DFT results

[r2SCAN meta-GGA] Mo (space group No. 229), substitutional-interstitial Si-N pair (Si on the Mo site), 108-site supercell, pair distance 2.72 Å, no shared host neighbors, N coordinated to 5 Mo (remark: not checked against measurements; the interaction reaches far, so further shells and periodic images may matter): binding energy (positive if they attract) = -0.344 eV
[r2SCAN meta-GGA] Ru (space group P63/mmc), Cu-Cl pair (Cu on Ru's site and Cl off-centre on a vacant Ru site), 96-site supercell, 3.68 Å apart, on lattice sites 4.27 Å apart, sharing 3 host neighbours, Cl beside 3 Ru (remark: this method missed its lab check on indium's pairs in Cu and Ag; may include binding to the vacancy beside Cl): binding energy (positive if they attract) = -0.051 eV
[r2SCAN meta-GGA] NiSi (space group Pnma), Pt-O pair (Pt on Ni's site and O off-centre on a vacant Ni site), MnP type structure, 96-site supercell, 3.42 Å apart, on lattice sites 3.34 Å apart, sharing 1 host neighbour, O beside 3 Si (remark: not checked against measurements; may include binding to the vacancy beside O; the interaction reaches far, so further shells and periodic images may matter): binding energy (positive if they attract) = 0.152 eV